{"formula": "Sr4Tl3Pb", "sg": "I4/mmm, #139", "xc": "DFT-r2SCAN", "mean Bader basin volume (Sr) [Å³]": 22.0, "mean Bader basin volume (Tl) [Å³]": 44.8, "mean Bader basin volume (Pb) [Å³]": 49.5}
{"formula": "Sr2Pd2Pb", "sg": "C2/c, #15", "xc": "DFT-r2SCAN", "mean Bader basin volume (Sr) [Å³]": 20.3, "mean Bader basin volume (Pd) [Å³]": 28.1, "mean Bader basin volume (Pb) [Å³]": 34.3}
{"formula": "PtAg5", "sg": "Cm, #8", "xc": "DFT-r2SCAN", "mean Bader basin volume (Pt) [Å³]": 19.1, "mean Bader basin volume (Ag) [Å³]": 16.4}
{"formula": "NbAsSe5", "sg": "P21/m", "xc": "r2SCAN+rVV10", "mean Bader basin volume (Nb) [Å³]": 13.1, "mean Bader basin volume (As) [Å³]": 16.2, "mean Bader basin volume (Se) [Å³]": 26.2}
{"formula": "YAg2Al5", "sg": "Immm, #71", "xc": "DFT-r2SCAN", "mean Bader basin volume (Y) [Å³]": 17.4, "mean Bader basin volume (Ag) [Å³]": 29.7, "mean Bader basin volume (Al) [Å³]": 14.5}
{"formula": "Ag2Au7Ga2", "sg": "Immm", "xc": "DFT-r2SCAN", "mean Bader basin volume (Ag) [Å³]": 15.8, "mean Bader basin volume (Au) [Å³]": 19.8, "mean Bader basin volume (Ga) [Å³]": 12.2}
{"formula": "La2Ru12As7", "sg": "P-6, #174", "xc": "DFT-r2SCAN", "mean Bader basin volume (La) [Å³]": 19.4, "mean Bader basin volume (Ru) [Å³]": 15.9, "mean Bader basin volume (As) [Å³]": 14.8}
{"formula": "CsTb2Ag3Se5", "sg": "Cmcm", "xc": "r2SCAN+rVV10", "mean Bader basin volume (Cs) [Å³]": 35.2, "mean Bader basin volume (Ag) [Å³]": 21.6, "mean Bader basin volume (Tb) [Å³]": 16.8, "mean Bader basin volume (Se) [Å³]": 30.5}